Calculated properties

| formula | symmetry | functional | isotropic Migdal–Eliashberg critical temperature [K] |
|---|---|---|---|
| ScZr7 | Immm | isotropic Eliashberg theory in r2SCAN | 0.0 |